First-principles data

Measurements on PdIn (Pm-3m) find a = 3.25 Å (B2). DFT (r2SCAN) gives PdIn intermetallic (space group Pm3̄m, no. 221) an a-axis lattice constant of 3.268 Å.